Calculated properties

HSE06 run on CdSnS2 (space group C2/m), -1.2% biaxial strain in the (001) plane finished: calculated minimum direct band gap = 1.199 eV